Simulation summary

According to harmonic transition-state theory on RPBE//rev-vdW-DF2, the dissociation of adsorbed N₂H₄ into 2 adsorbed NH₂ on Ru(0001) with 5.9 preadsorbed NH per nm² (cell cross-section 1.02 nm^2) (remark: any barrier to entering the layer is left out) has a common logarithm of the reaction probability per surface collision from the gas phase at 300 °C, layer blocking not included of -4.2. According to harmonic transition-state theory on RPBE//rev-vdW-DF2, the reaction MoCl5* → MoCl4* + Cl* on Mo(110) precovered with 3.6 C2H5 per nm² (1.12 nm² cell) (remark: only an estimate, as no saddle converged; may be too fast, as any rise to the separated fragments isn't counted; further bonds break past the saddle) has a common logarithm of the reaction probability per surface collision from the gas phase at 300 °C, layer blocking not included of 0.0. At the harmonic transition-state theory on rev-vdW-DF2 level, the reaction Rh(C2H4)2(Cp)* → Rh(C2H4)(Cp)* + C2H4* on Rh(111) precovered with 10.2 O per nm² (cell cross-section 1.57 nm^2) (remark: this method missed its lab check on clean surfaces' barriers; any barrier to entering the layer is left out; may be too fast, as any rise to the separated fragments isn't counted) shows a common logarithm of the reaction probability per surface collision from the gas phase at 300 °C, layer blocking not included of 0.0.